optB88-vdW//rev-vdW-DF2 run on decomposition of surface-bound NCCN to surface-bound CCN and nitrogen adatom on Ir(111) (remark: not checked against measurements) finished: ΔE_rxn (species adsorbed separately) = -1.07 eV
PBEsol + Boltzmann transport with a constant mean free path run on Ti2CS MAX phase, r2SCAN structure (remark: not checked against measurements) finished: transverse orbital magnetoresistance Δρ/ρ at Bλ = 100 T nm (averaged over three axes) = 4.6 %, transverse orbital magnetoresistance Δρ/ρ at Bλ = 1000 T nm (averaged over three axes) = 120 %, orbital Δρ/ρ (B ∥ I, three-axis average, Bℓ = 100 T nm) = 2.5 %, orbital Δρ/ρ (B ∥ I, three-axis average, Bℓ = 1000 T nm) = 35 %
DFT-r2SCAN run on Si₂O≡Si• defect at the SiO2/Si0.75Ge0.25(001) interface, Si0.75Ge0.25 pseudomorphic to Si, 0.7 Å into the Si0.75Ge0.25 from interface 2, total charge 0, reaction: Si• + HF → Si-F + H (remark: one path at one site in one model; the released atom ends up bonded, not free; only H's modes are counted, with one too many at the saddle; not checked against measurements) finished: ZPE correction to the forward barrier (H) = -0.157 eV, zero-point energy contribution to the forward reaction barrier for deuterium = -0.111 eV, zero-point shift of the backward barrier, protium = -0.044 eV, ZPVE correction to the reverse reaction barrier with D = -0.031 eV, zero-point energy of the products minus that of the reactants, with hydrogen = -0.113 eV, ZPE(final state) − ZPE(initial state), D isotope = -0.080 eV
RPBE//rev-vdW-DF2 run on CH3O/Al3Sc(111), Al/Sc-terminated surface, 1.16 nm² cell (remark: not checked against measurements; the surface itself rearranges; at best metastable in rev-vdW-DF2) finished: coverage-dependent average formation energy per adsorbate, θ = 11.2 nm⁻², relative to CH4, H2O and H2 in the gas phase = 0.97 eV
DFT (LDA) run on monoclinic Hf0.5Zr0.5O2, space group P21/c, doped with gadolinium (6.25% of cation sites) and containing 1.56% compensating oxygen vacancies, stress-free, one quasi-random Hf15Zr15Gd2O63 cell (remark: not checked against measurements) finished: mean high-frequency relative permittivity = 5.05
HSE06 on r2SCAN+rVV10 geometries run on freestanding ZrO2 membrane with (101) faces and 7 cation layers, derived from the polar oIII polymorph (Pca2_1), polar axis c, bare (remark: not checked against measurements; it may have no barrier to the lower form; only metastable; the k-mesh can miss a band edge) finished: depth of the bulk conduction band minimum below the vacuum level of the positive polar face = 1.21 eV, E_vac − E_CBM(bulk) at the negative polar face = 2.77 eV
DFT-r2SCAN run on low-density a-InGaZnO4 (ρ = 4.75 g/cm³), O atom (bonded to 3 In and 1 Zn; 3.19 Å from the defect) at interstitial H (charge -1; as a hydroxyl; nearest metals In at 2.7 Å, In at 2.8 Å, In at 2.8 Å, Ga at 2.8 Å and Ga at 2.9 Å) (remark: such values missed their lab check; a learned potential made the glass; it may ionize in a larger cell; metals trap two of the electrons, and in HSE06 such forms are almost never as stable as charge +1; includes a lasting rearrangement of the glass) finished: ¹⁷O quadrupole coupling constant (C_Q) = 2.68 MHz, EFG tensor asymmetry = 0.39
rev-vdW-DF2 run on Ta(CO)4 adsorbed on Al-terminated Al3Ta(110) finished: longest intra-adsorbate C-O bond length = 1.33 Å
rev-vdW-DF2//r2SCAN+rVV10 run on clean (0001) surface of cobalt, reaction [C4H9S]* + Hf(NMe2)4 → NMe2* + [C4H9S]Hf(NMe2)3 (Hf(NMe2)4 = tetrakis(dimethylamido)hafnium) at a full inhibitor layer of butanethiol (bound by BuSH → C4H9S* + ½ H2; 6.1 per nm²), 1.47 nm² cell (remark: not checked against measurements; a surface atom is drawn up, over an unknown barrier; an inhibitor lifts off the surface, over an unknown barrier; from a constrained structure, not a true saddle) finished: transition-state energy referenced to the reactants at infinite separation = 4.30 eV, reaction barrier from the adsorbed state = 4.73 eV
CCSD(T)//ωB97X-D3(BJ) run on gas-phase proton-transfer reaction IrF6 + HI → IrF5I + HF (remark: the same calculation in ωB97M-V missed its lab check on transition metals' reaction enthalpies; strong spin-orbit coupling is left out) finished: ΔH_rxn at 298 K = -75.7 kJ/mol
HISS run on an O vacancy near the interface of amorphous ZrO2 on amorphous Al2O3, 1.7 Å into the amorphous ZrO2 from interface 2, at a site bonded to 1 Al + 2 Zr, Fermi level at the VBM of amorphous ZrO2, against O2 molecules (remark: one site in one model; a nearby site is lower; a lower state of another sort isn't counted; includes a wider rearrangement of the stack; not converged with the cell's size; a lower structure may be missing; not checked against measurements) finished: formation energy of the defect with charge q = +2 = -3.14 eV
rev-vdW-DF2 run on reaction Zr(cyclo[CCHCHCHCH])(N(CH3)2)3* → Zr(N(CH3)2)3* + cyclo[CCHCHCHCH]* on Si-terminated ZrSi2(021) (axes c < a < b) finished: Zr-C bond length in the transition state (breaking bond) = 3.37 Å, imaginary frequency of the transition state (magnitude, rigid slab) = 75 cm^-1, net atomic Bader charges summed over the adsorbate in the transition state = -1.49 e, zero-point energy contribution to the forward activation barrier = -0.11 eV
r2SCAN on HSE06 geometries run on wurtzite AlN (space group P63mc), interstitial H, charge 0, spin 1/2, about C3v symmetry, nucleus: Al with 4 N at 1.89 to 1.92 Å and 1 H at 1.97 Å, 1.97 Å from the atom with the most spin, mean of 3 alike (remark: this charge is never the stable one; the isotropic part lacks core polarization) finished: ²⁷Al isotropic hyperfine coupling constant = -10.2 MHz, ²⁷Al dipolar hyperfine coupling b (A_∥ = a_iso + 2b) = 1.18 MHz
HSE06 on r2SCAN geometries run on amorphous gallium-zinc oxide (2:1 Ga:Zn), O vacancy (charge +1; the missing O was bonded to 2 Ga and 1 Zn; nearest metals Zn at 1.6 Å, Ga at 1.7 Å, Ga at 2.7 Å, Ga at 3.2 Å and Ga at 3.5 Å) (remark: not checked against measurements; a learned potential made the glass; this form is never the stable one in HSE06) finished: overall ESR hyperfine broadening from In, Ga and H nuclei (standard deviation σ) = 95.4 mT, rms width of the whole ESR spectrum from In, Ga and H hyperfine coupling with the dominant nucleus omitted = 1.3 mT, fractional spin participation ratio in a supercell of approximately 170 atoms = 0.029
DFT-r2SCAN run on a-InGaZnO (In:Ga:Zn = 2:1:2), Ga atom (bonded to 4 O; 3.90 Å from the defect) at an O vacancy (charge 0; the missing O was bonded to 1 In, 1 Ga and 2 Zn; nearest metals Zn at 1.5 Å, Ga at 1.7 Å, In at 1.9 Å, Zn at 2.6 Å and Zn at 3.6 Å) (remark: such values missed their lab check; a learned potential made the glass) finished: C_Q (e²qQ/h) of ⁷¹Ga = -6.9 MHz, EFG tensor asymmetry = 0.60
DFT (LDA) run on HfO2:(Gd,F) in the polar Pca2₁ phase, 3.12% cation-site Gd and 1.56% anion-site F, stress-free, one quasi-random Hf31GdO63F cell, single domain, axis 1 the long one and 3 along the polarization as counted from fluorite (remark: not checked against measurements) finished: e33 = -1.46 C/m2, e31 = -1.25 C/m2, e32 = -1.35 C/m2, e15 = -0.16 C/m2, e24 = 0.71 C/m2